{"compound": "SiO₂(101) surface (α-cristobalite) bearing 4.9 OH/nm² as single silanols", "system": "reaction O-Co(C5H5)* + H2S → O-Co(SH)* + CpH (co-reactant's ligand exchange; following O-H* + CoCp2 → O-Co(C5H5)* + CpH; the grafted Co is bonded to one O and one OH of the surface), lateral cell area of 1.63 nm²", "method": "RPBE//r²SCAN+rVV10", "remark": "not checked against measurements; the reference surface isn't in its lowest form", "desorption energy of the gaseous product [eV]": 0.56}